DFT results

AlCo2 in P-3m1, no. 164; vdW-DF; magnetic moment per atom: 0.70 μB per atom